Compound  System  Method  Remark  Ga 1s binding energy shift in the initial-state approximation, relative to the Ga mean in the pristine film [eV]  Initial-state chemical shift of the Ga 1s XPS binding energy from the same atom's defect-free value [eV]
amorphous InGaO_x (In/Ga = 1/1)  Ga atom (bonded to 4 O; 3.04 Å from the defect) at an O vacancy holding one H (charge -1; as H on metal; the missing O was bonded to 1 In and 3 Ga; nearest metals In at 1.5 Å, Ga at 1.7 Å, Ga at 2.1 Å, Ga at 2.7 Å and Ga at 3.0 Å)  r²SCAN  not checked against measurements; a learned potential made the glass; metals trap two of the electrons, and in HSE06 such forms are almost never as stable as charge +1; includes a lasting rearrangement of the glass; without the cell's charged background, about 0.2 eV higher per unit of positive charge; with the core hole its sign may differ  0.10  -0.07
amorphous InGaO_x (In/Ga = 1/2)  Ga atom (bonded to 4 O; 3.67 Å from the defect) at an O vacancy (charge +2; the missing O was bonded to 1 In and 2 Ga; nearest metals In at 2.1 Å, Ga at 2.2 Å, Ga at 2.4 Å, Ga at 3.0 Å and Ga at 3.7 Å)  r²SCAN  not checked against measurements; a learned potential made the glass; includes a lasting rearrangement of the glass; without the cell's charged background, about 0.2 eV higher per unit of positive charge; with the core hole its sign may differ  -0.31  -0.19